Simulation summary

crystal; symmetry; functional; result
ScSb3Te6; R-3m; HSE; calculated monolayer bandgap E_g 1.14 eV
gallium sesquisulfide (Ga₂S₃); Cmc2₁; r²SCAN+rVV10; "calculated monolayer bandgap E_g 2.34 eV; calculated monolayer direct band gap 2.36 eV"